Calculated properties

With HSE12s, we obtain for AgAlZr$_{2}$ (I4/mmm) (on the lattice of Zr2ZnAl) an electronic density of states near the Fermi level (within about 0.2 eV) of 0.655 states/eV per atom and a mean magnitude of the group velocity on the Fermi surface of 4.637 10⁵ m/s.